Calculated properties

With DFT (r2SCAN), we obtain for Cs2TlCl5 (I4mm) a mh* (harmonic average over directions) of 2.320 mₑ.
Calculations on LaScIn2O6 (R-3) with r²SCAN+rVV10 (remark: doubtful) yield a mh* (harmonic average over directions) of 2.243 mₑ.
With r²SCAN+rVV10, we obtain for SnHf4O9 (C2) a mh* (harmonic average over directions) of 2.230 mₑ.
With DFT (PBEsol), we obtain for MgCdSi2P4 (I-4) a mh* (harmonic average over directions) of 0.346 mₑ, a G_Hill of 36.34 GPa, a Hill Young's modulus EH of 94.64 GPa, a largest normal-mode wavenumber at the simulation cell's Brillouin-zone center of 477.7 cm^-1, an E_mix (ref. MgSiP2 and CdSiP2, both I-42d) of -1.868 meV/atom and a polycrystalline Poisson's ratio ν (Hill average) of 0.302.
With SCAN+rVV10, we obtain for gallium antimonate (C2/m) (remark: doubtful) a mh* (harmonic average over directions) of 6.037 mₑ.
Calculations on InAl2SbAs2 (Cm) with DFT (r2SCAN) yield a mh* (harmonic average over directions) of 0.188 mₑ.
With DFT (PBEsol), we obtain for ordered Mg0.75Zn0.25Se (P-43m) a mh* (harmonic average over directions) of 0.415 mₑ, a G_Hill of 17.13 GPa, a Hill Young's modulus EH of 46.26 GPa, a single-crystal elastic constant C11 of 64.98 GPa and a single-crystal elastic constant C12 of 44.89 GPa.
With MS1, we obtain for B4AsP3 (P-43m) a mh* (harmonic average over directions) of 0.298 mₑ and an E_mix (ref. BP and BAs, both F-43m) of 12.92 meV/atom.
With DFT (r2SCAN), we obtain for NaK2I3 (I4/mmm) a mh* (harmonic average over directions) of 1.136 mₑ.
With BEEF-vdW, we obtain for SeAs2O6F2 (P-3) a mh* (harmonic average over directions) of 3.994 mₑ.
Calculations on SrAu2SiS3Se (P1) with DFT (r2SCAN) yield a mh* (harmonic average over directions) of 0.567 mₑ, a G_Hill of 8.24 GPa, a Hill Young's modulus EH of 22.37 GPa, a polycrystalline Poisson's ratio ν (Hill average) of 0.357 and a vL (polycrystal) of 2.545 km/s.
Calculations on Ga3SnCN3 (Pm) with mBEEF yield a mh* (harmonic average over directions) of 0.358 mₑ.